Calculations on TiWO₅ [Pmc2₁, orthorhombic] with DFT-PBE yield a computed band gap of 2.33 eV.